| crystal | symmetry | functional | bulk modulus B [GPa] |
|---|---|---|---|
| Al5P3Se3 | #25 | GGA-PBEsol | 57 |
| Ga3ScZn2O8 | #166 | SevenNet-0 (machine-learned potential) | 156 |
| ordered Cs0.2K0.8H | #12 | MACE-MPA-0 (machine-learned potential) | 20 |
| Cd2KCsCl4Br2 | #139 | GGA-PBEsol | 33 |